DFT results

We ran GGA-PBEsol on a 2-atom Ti cluster on bare TiN(111), ending in Ti (lowest-energy structure found, unreacted with the surface) (remark: the same calculation in r2SCAN+rVV10 missed its lab check; the slab's magnetism may be an artefact) and found that its energy released per atom when isolated adatoms aggregate into the cluster (positive if exothermic) is 0.23 eV, its E$_{detach}$ (one atom to an isolated adatom) is 0.47 eV, its energy per atom above the bulk-metal reference is 0.64 eV and its binding energy per atom relative to free atoms (positive = bound) is 5.18 eV.
When 2-atom Pd nucleus on H-terminated Si(111) (1 H per top Si) (minimum-energy geometry found, adsorbate–surface reaction allowed) is calculated with rev-vdW-DF2 (remark: the same calculation in r2SCAN+rVV10 missed its lab check; it reacts with the surface, and a lower structure may well be missing), the energy released per atom when isolated adatoms aggregate into the cluster (positive if exothermic) is 0.16 eV, the energy per atom above the bulk-metal reference is 0.83 eV and the binding energy per atom relative to free atoms (positive = bound) is 3.19 eV.